| Formula | System | Functional | Work function Φ [eV] |
|---|---|---|---|
| Au8Sb | slab model of the (110) surface, approx. thickness 13 Å, Ag instead of the outermost Au | HSE | 4.14 |